Calculated properties

r2SCAN run on hexagonal Y₂PdAs₂ (yttrium palladium arsenide) in P6₃mc, (101̄0) surface plane, film thickness 3.7 Å finished: surface formation energy = 1.3 J/m²
PBEsol run on Z-phase TaCrN in P4/nmm, (101) surface, 11.1 Å film finished: surface formation energy = 3.8 J/m²